Formula; Symmetry; System; Method; Remark; Result
AgMnInTe3; P1; I substituting for Te (next to 1 Ag, 1 In and 2 Mn), 1 in 18; r2SCAN+rVV10; doubtful: the moment doesn't fit the electron count, so bands are partly filled on this k-mesh; "net spin magnetization integrated over the cell 0.895 Bohr magnetons; largest on-site spin moment 4.484 Bohr magnetons"
Ni4Co5; I4/mmm, tetragonal; -; r2SCAN+rVV10; -; "net spin magnetization integrated over the cell 36.07 Bohr magnetons; largest on-site spin moment 1.970 Bohr magnetons"
Al5GaN6; P3m1, trigonal; neutral nitrogen vacancy defect (site 2 of 6), 48-atom cell; PBEsol; doubtful; "net spin magnetization integrated over the cell 0.187 Bohr magnetons; largest on-site spin moment 0.006 Bohr magnetons"
Zn2KRb3Ge2; Pm, monoclinic; neutral interstitial hydrogen, 32-atom cell; DD-r2SCANH; doubtful; net spin magnetization integrated over the cell 1 Bohr magnetons
Mo2VSe5Te; -; Al substituting for Mo (next to 4 Se and 2 Te) in a sheet, 1 in 6; PBEsol; doubtful; net spin magnetization integrated over the cell 0.000 Bohr magnetons
RhAgGeS4; Imma, orthorhombic; neutral rhodium vacancy defect, 28-atom cell; HSE06; doubtful; net spin magnetization integrated over the cell 3 Bohr magnetons
AuK3Se2; R-3c, rhombohedral; neutral potassium vacancy defect, 24-atom cell; r2SCAN0; -; net spin magnetization integrated over the cell 1 Bohr magnetons
MnCs2F2Cl4; I4/mmm, tetragonal; neutral manganese vacancy defect, 36-atom cell; DD-r2SCANH; -; "net spin magnetization integrated over the cell 13 Bohr magnetons; largest on-site spin moment 3.034 Bohr magnetons"
geikielite (magnesium metatitanate); R-3, rhombohedral; copper atom occupying a titanium lattice site, 25% Cu; HSE06; -; net spin magnetization integrated over the cell 1 Bohr magnetons
trirutile lithium hexafluorogermanate; -; platinum atom occupying a lithium lattice site, 1 in 8; r2SCAN+rVV10; -; "net spin magnetization integrated over the cell 1 Bohr magnetons; largest on-site spin moment 0.738 Bohr magnetons"
V3MnGa2C2; P3m1; Cr substituting for Mn, 1 in 4; PBEsol; doubtful; net spin magnetization integrated over the cell 4.901 Bohr magnetons
HfMoO4; Cmmm; neutral Hf vacancy, 24-atom cell; HSE06; -; "net spin magnetization integrated over the cell 4 Bohr magnetons; largest on-site spin moment 0.719 Bohr magnetons"
SiWO5; C2/c, monoclinic; antimony atom occupying a silicon lattice site, 1 in 4; revTPSS; -; "net spin magnetization integrated over the cell 1 Bohr magnetons; largest on-site spin moment 0.158 Bohr magnetons"
strontium dialuminate; C2/c, monoclinic; tellurium atom occupying an aluminum lattice site (site 1 of 2), 1 in 8; BEEF-vdW; -; "net spin magnetization integrated over the cell 1 Bohr magnetons; largest on-site spin moment 0.358 Bohr magnetons"
HfSnS3Se; P3m1; P substituting for S (site 4 of 6), 1 in 18; rVV10; -; "net spin magnetization integrated over the cell 1 Bohr magnetons; largest on-site spin moment 0.366 Bohr magnetons"
hexagonal tripotassium bismuthide; P63/mmc, hexagonal; sulfur atom occupying a bismuth lattice site, 1 in 6; r2SCAN; doubtful; "net spin magnetization integrated over the cell 0.498 Bohr magnetons; largest on-site spin moment 0.017 Bohr magnetons"